1. La5AsTe3 (space group No. 193): r2SCAN ΔE_f -1.56 eV per atom
2. potassium aluminum molybdate (space group No. 164): r2SCAN+rVV10 theoretical smallest direct gap 4.35 eV
3. ZrIBr (space group No. 166): r2SCAN+rVV10 ΔE_f -1.24 eV per atom
4. CsMnF4 (space group No. 1): r2SCAN+U theoretical smallest direct gap 2.21 eV
5. AgSbO3 (space group Fd-3m): DD-r2SCANH with spin-orbit coupling minimum direct energy gap less the fundamental gap with the dielectric-dependent hybrid DD-r²SCANH 0.00 eV
6. Li5Cu2O4(O2)2 (space group No. 38): PBE ΔE_f -1.13 eV per atom
7. tungsten oxytetrabromide (space group No. 79): PBE volumetric mass density 4.35 g/cm3, decomposition energy (negative if stable) -26 meV atom⁻¹, E_coh 3.75 eV per atom
8. aluminum oxyfluoride (space group No. 160): r2SCAN theoretical band-gap energy 6.20 eV